TbLa<sub>3</sub>O<sub>6</sub>(12-32) in R-3
functional: r²SCAN
surface energy: 1.08 J/m2

Os<sub>2</sub>YSi<sub>2</sub> in I4/mmm
functional: r²SCAN
bulk modulus: 176 GPa

HfRbSe2 in R-3m, no spin
functional: r2SCAN+rVV10
energy of formation: -1.47 eV/atom

SnTe in Pnma
functional: HSE06
calculated band gap: 0.27 eV
experimental value: SnTe (phase not stated): band gap 0.3 eV (4 K, approximate)

V<sub>3</sub>Sr<sub>2</sub>O<sub>9</sub> in Cc
functional: HSE06, on the structure from r2SCAN+U
electronic permittivity: 3.86

Zr4AlGe in I422
functional: linear response in PBEsol
electron-phonon coupling λ: 0.38

CuCd2AlSe2S2 in Cm
functional: HSE06
calculated band gap: 1.54 eV

kyawthuite (BiSbO<sub>4</sub>)
functional: AMSET without the carriers' screening of phonons (r2SCAN's bands fitted to HSE06's, with spin-orbit coupling)
share of polar phonons in the pure crystal's scattering of electrons at 900 K: 91 %
ratio of the best axis's peak power factor with electrons at 900 K by AMSET to the worst axis's at that doping: 9.4
peak power factor with electrons at 900 K by AMSET along the best axis: 5.7 μW/(cm K²)
conductivity with 10¹⁹ electrons per cm³ at 900 K by AMSET: 4 S/cm
mobility with 10¹⁹ electrons per cm³ at 900 K by AMSET: 3 cm²/(V s)

delafossite CuYO<sub>2</sub> in R-3m
functional: r²SCAN
lattice thermal conductivity in its best direction at 300 K by the Boltzmann equation in r2SCAN: 24.83 W/(m K)

ZrGe<sub>4</sub>O<sub>10</sub> in P-1
functional: Meep, on r2SCAN with the gap of HSE06
efficiency of a flat lens's zone at 633 nm: 25.3 %

AlNdGe in I4<sub>1</sub>md
functional: HSE06
free path beyond which half of the heat is carried at 300 K by the Boltzmann equation in HSE06: 47.4 nm
share of the heat-carrying phonons' scattering that is by four-phonon collisions at 300 K by the Boltzmann equation in HSE06: 9.8 %

TiGeO4 in Cmmm
functional: r²SCAN
volume: 9.9 Å³/atom

Bi3O2S3 in I4/mmm
functional: r2SCAN+rVV10 with the gap of HSE06, with independent particles
film's extinction coefficient k at 248 nm: 2.00
film's refractive index n at 248 nm: 2.93

ThLa<sub>4</sub>Sb<sub>5</sub> in I4/m
functional: r²SCAN
density: 6.71 g/cm³
energy above competing phases: 1 meV/atom
cohesive energy: 4.91 eV/atom
states at Fermi level: 0.27 per eV per atom

MgCdZn2S4 in Pc
functional: r²SCAN
shear modulus: 25 GPa
Young's modulus: 68 GPa

Ca2SnO4 in Pbam, temperature: 300, grain: 20, mass of: Sn, mass: 195.1
functional: Boltzmann equation in r2SCAN, with Sn's mass set to 195.1
mean lattice thermal conductivity in grains of 20 nm at 300 K by the Boltzmann equation in r2SCAN, with one element's mass changed: 4.47 W/(m K)

Gd3GaO6 in Cmc21
functional: r²SCAN
energy of formation: -3.35 eV/atom

PtCa<sub>2</sub>N<sub>2</sub> in Immm
functional: r²SCAN
energy of formation: -0.72 eV/atom

TaTi<sub>2</sub>C(11-2) in C2/m
functional: r²SCAN
work function: 4.15 eV

BaSrHfSnO6 in F-43m
functional: r2SCAN+rVV10
bulk modulus: 173 GPa

NbHf<sub>5</sub>N<sub>6</sub> in C2/m
functional: r²SCAN
bulk modulus: 284 GPa

Zr<sub>2</sub>YN<sub>3</sub> in P-3m1
functional: r²SCAN
phonon-limited resistivity at 300 K: 19.1 μΩ cm

In<sub>3</sub>ScN<sub>4</sub>(31-3) in Cm
functional: r²SCAN
surface energy: 1.55 J/m2

Y3AlO6 in Cmc21
functional: r²SCAN
lattice thermal conductivity along a at 300 K by the Boltzmann equation in r2SCAN: 5.30 W/(m K)
lattice thermal conductivity along b at 300 K by the Boltzmann equation in r2SCAN: 4.02 W/(m K)
lattice thermal conductivity along c at 300 K by the Boltzmann equation in r2SCAN: 6.57 W/(m K)
free path beyond which half of the heat is carried at 300 K by the Boltzmann equation in r2SCAN: 40.9 nm
mean lattice thermal conductivity with one isotope of each element at 300 K by the Boltzmann equation in r2SCAN: 5.30 W/(m K)
share of the heat-carrying phonons' scattering that is by four-phonon collisions at 300 K by the Boltzmann equation in r2SCAN: 5.4 %

TiWN2 in P4/mmm
functional: r²SCAN
bulk modulus: 342 GPa

Zn<sub>2</sub>SrAs<sub>2</sub> in P-3m1
functional: r²SCAN
lattice thermal conductivity along a at 300 K by the Boltzmann equation in r2SCAN: 5.87 W/(m K)
lattice thermal conductivity along b at 300 K by the Boltzmann equation in r2SCAN: 5.87 W/(m K)
lattice thermal conductivity along c at 300 K by the Boltzmann equation in r2SCAN: 3.28 W/(m K)
free path beyond which half of the heat is carried at 300 K by the Boltzmann equation in r2SCAN: 46.4 nm
mean lattice thermal conductivity with one isotope of each element at 300 K by the Boltzmann equation in r2SCAN: 5.05 W/(m K)
share of the heat-carrying phonons' scattering that is by four-phonon collisions at 300 K by the Boltzmann equation in r2SCAN: 7.5 %

HfSn2 in P6222
functional: r2SCAN+rVV10, from the optical spectrum
plasma energy of the free electrons: 4.72 eV

ZrY<sub>2</sub>N<sub>2</sub> in Immm
functional: r²SCAN
shear modulus: 68 GPa
Young's modulus: 173 GPa

Nb<sub>2</sub>Ca<sub>4</sub>O<sub>9</sub> in P-3c1
functional: r²SCAN
density: 4.04 g/cm³
energy above competing phases: 11 meV/atom
cohesive energy: 6.35 eV/atom

Hf<sub>3</sub>Si<sub>2</sub>(111) in P4/mbm
functional: r²SCAN
surface energy: 2.22 J/m2

GaPd<sub>2</sub>Te in P2<sub>1</sub>/c
functional: r2SCAN+rVV10
shear modulus: 33 GPa
Young's modulus: 89 GPa

Ti<sub>4</sub>BaSe<sub>8</sub> in R-3m
functional: r2SCAN+rVV10, from the Fermi surface
mean plasma frequency: 1.73 eV